Computed values

amorphous In-Zn oxide (In:Zn = 1:3), Zn atom (with a share of the trapped electrons; neighbours O at 1.94, 2.06 and 2.33 Å; nearest metal Zn at 2.44 Å; 2.71 Å from the defect) at interstitial H (charge -1; as a hydroxyl; nearest metals Zn at 2.2 Å, Zn at 2.4 Å, Zn at 2.4 Å, In at 2.6 Å and Zn at 2.7 Å); DFT-r2SCAN (remark: not checked against measurements; a learned potential made the glass; it may ionize in a larger cell; metals trap two of the electrons, and in HSE06 such forms are almost never as stable as charge +1; includes a lasting rearrangement of the glass; without the cell's charged background, about 0.2 eV higher per unit of positive charge; with the core hole its sign may differ); initial-state zinc 1s core-electron binding energy minus its mean value in the film without defects: 0.76 eV; Zn 1s binding energy shift in the initial-state approximation, relative to the same atom without the defect: 0.88 eV
amorphous InGaZnO_x (In/Ga/Zn molar ratio 4/1/1), O atom (bonded to 4 In; to 3 In without the defect; 3.63 Å from the defect) at interstitial H (charge -1; as a hydroxyl; nearest metals In at 2.4 Å, Zn at 2.6 Å, In at 2.8 Å, In at 2.8 Å and In at 3.1 Å); HSE06 on r²SCAN geometries (remark: such values missed their lab check; a learned potential made the glass; metals trap two of the electrons, and in HSE06 such forms are almost never as stable as charge +1; includes a lasting rearrangement of the glass); C_Q(¹⁷O): 1.83 MHz